We ran r2SCAN on BiGaAu2 (Pmmn) and found that its energy width ΔE of the hyperbolic window is 0.00 eV and its mean imaginary part of the interband dielectric function from 800 to 2500 nm is 62.
When Zn2PdMgLa (Imm2) is calculated with r2SCAN, the energy width ΔE of the hyperbolic window is 0.00 eV and the mean imaginary part of the interband dielectric function from 800 to 2500 nm is 42.
We ran r2SCAN on Ag3Ga2 (Pnma) and found that its energy width ΔE of the hyperbolic window is 0.00 eV and its mean imaginary part of the interband dielectric function from 800 to 2500 nm is 66.
When Pt4Pd4Te (I4/mmm) is calculated with r2SCAN, the energy width ΔE of the hyperbolic window is 0.00 eV and the mean imaginary part of the interband dielectric function from 800 to 2500 nm is 77.
We ran r2SCAN on SnNiRh2 (I4/mmm) and found that its energy width ΔE of the hyperbolic window is 0.00 eV and its mean imaginary part of the interband dielectric function from 800 to 2500 nm is 27.
We ran r2SCAN on Ag9YCa2 (R-3m) and found that its energy width ΔE of the hyperbolic window is 0.00 eV and its mean imaginary part of the interband dielectric function from 800 to 2500 nm is 40.
When Mg3Au2 (P-3m1) is calculated with r2SCAN, the energy width ΔE of the hyperbolic window is 0.00 eV and the mean imaginary part of the interband dielectric function from 800 to 2500 nm is 19.
When La8As3PTe4 (R-3m) is calculated with r2SCAN+rVV10, the energy width ΔE of the hyperbolic window is 0.00 eV and the mean imaginary part of the interband dielectric function from 800 to 2500 nm is 5.1.
We ran r2SCAN on Ca2Cu3Al2 (C2/m) and found that its energy width ΔE of the hyperbolic window is 0.00 eV and its mean imaginary part of the interband dielectric function from 800 to 2500 nm is 29.
We ran r2SCAN on SnPd2Sb (P-6m2) and found that its energy width ΔE of the hyperbolic window is 0.00 eV and its mean imaginary part of the interband dielectric function from 800 to 2500 nm is 34.
We ran r2SCAN on Al2NiLa8 (C2/m) and found that its energy width ΔE of the hyperbolic window is 0.00 eV and its mean imaginary part of the interband dielectric function from 800 to 2500 nm is 49.
When ZnBa2 (I4/mmm) is calculated with r2SCAN+rVV10, the energy width ΔE of the hyperbolic window is 0.00 eV and the mean imaginary part of the interband dielectric function from 800 to 2500 nm is 23.
We ran r2SCAN on GaZn3Ag4Sr2 (P-4m2) and found that its energy width ΔE of the hyperbolic window is 0.00 eV and its mean imaginary part of the interband dielectric function from 800 to 2500 nm is 49.
When Pd3Se (Immm) is calculated with r2SCAN, the energy width ΔE of the hyperbolic window is 0.00 eV and the mean imaginary part of the interband dielectric function from 800 to 2500 nm is 27.
When Al2AuLa2 (C2/m) is calculated with r2SCAN, the energy width ΔE of the hyperbolic window is 0.00 eV and the mean imaginary part of the interband dielectric function from 800 to 2500 nm is 37.
We ran r2SCAN on Cu3NiLa2Ge4 (P-4m2) and found that its energy width ΔE of the hyperbolic window is 0.00 eV and its mean imaginary part of the interband dielectric function from 800 to 2500 nm is 28.
When Sc5ZrAl6 (Immm) is calculated with r2SCAN, the energy width ΔE of the hyperbolic window is 0.00 eV and the mean imaginary part of the interband dielectric function from 800 to 2500 nm is 26.
We ran r2SCAN on InNiMg (Pnma) and found that its energy width ΔE of the hyperbolic window is 0.00 eV and its mean imaginary part of the interband dielectric function from 800 to 2500 nm is 36.
When Zn12CuPd3 (P4/mmm) is calculated with r2SCAN, the energy width ΔE of the hyperbolic window is 0.00 eV and the mean imaginary part of the interband dielectric function from 800 to 2500 nm is 19.
We ran r2SCAN on AlZnPt2Sr2 (Ibam) and found that its energy width ΔE of the hyperbolic window is 0.00 eV and its mean imaginary part of the interband dielectric function from 800 to 2500 nm is 25.
When ScRu2Al (P4/mmm) is calculated with r2SCAN, the energy width ΔE of the hyperbolic window is 0.00 eV and the mean imaginary part of the interband dielectric function from 800 to 2500 nm is 22.
We ran r2SCAN on SnPt12Mg3 (P4/mmm) and found that its energy width ΔE of the hyperbolic window is 0.00 eV and its mean imaginary part of the interband dielectric function from 800 to 2500 nm is 41.
When Sn3NiSr (I4mm) is calculated with r2SCAN, the energy width ΔE of the hyperbolic window is 0.00 eV and the mean imaginary part of the interband dielectric function from 800 to 2500 nm is 35.
When HgAgLi3 (C2/c) is calculated with r2SCAN, the energy width ΔE of the hyperbolic window is 0.00 eV and the mean imaginary part of the interband dielectric function from 800 to 2500 nm is 29.